r2SCAN+rVV10 gives a random substitutional alloy of Cd0.75Rh0.25Se in P63mc (remark: The cell didn't keep the structure that is given, since its atoms lie 0.40 Å (rms) from their sites, so its values are those of a distorted form; One of its two starts of the spins gave no result, and may have been far lower, so its energies are only upper limits) a ⟨Cd–Se⟩ bond length of 2.65 angstrom and a ⟨Rh–Se⟩ bond length of 2.43 angstrom. DFT-r2SCAN predicts that a random alloy of Al2.5B1.5C3 in R-3m (remark: The cell didn't keep the structure that is given, since its atoms moved up to 1.0 Å from their sites, so its values are those of a distorted form) has a ⟨Al–C⟩ bond length of 1.97 angstrom and a ⟨B–C⟩ bond length of 1.66 angstrom. DFT-r2SCAN gives a random substitutional alloy of La1.3Bi0.7Sn2O7 in Fd-3m (remark: The cell didn't keep the structure that is given, since the atoms of one kind of site moved 0.21 Å together, so its values are those of a distorted form) a ⟨La–O⟩ bond length of 2.56 angstrom and a ⟨Bi–O⟩ bond length of 2.58 angstrom. DFT-r2SCAN gives a random alloy of Ag3As0.75P0.25O4 in P-43n (remark: The cell didn't keep the structure that is given, since the atoms of one kind of site moved 0.27 Å together, so its values are those of a distorted form) a ⟨As–O⟩ bond length of 1.70 angstrom and a ⟨P–O⟩ bond length of 1.55 angstrom. r2SCAN+rVV10 predicts that a random substitutional alloy of BN0.964As0.036 in P63/mmc (remark: The cell didn't keep the structure that is given, since its atoms moved up to 1.1 Å from their sites and the atoms of one kind of site moved 0.17 Å together, so its values are those of a distorted form) has a ⟨B–N⟩ bond length of 1.45 angstrom and a ⟨B–As⟩ bond length of 1.96 angstrom. r2SCAN+rVV10 predicts that a random substitutional alloy of Zn0.629Pb0.371Te in F-43m (remark: The cell didn't keep the structure that is given, since its atoms moved up to 1.3 Å from their sites and it was strained by 11%, so its values are those of a distorted form) has a ⟨Zn–Te⟩ bond length of 2.66 angstrom and a ⟨Pb–Te⟩ bond length of 3.13 angstrom. DFT-r2SCAN gives a random substitutional alloy of Ni0.233Fe0.767Al in Pm-3m (remark: The cell didn't keep the structure that is given, since it was strained by 5%, so its values are those of a distorted form) a ⟨Ni–Al⟩ bond length of 2.49 angstrom and a ⟨Fe–Al⟩ bond length of 2.53 angstrom.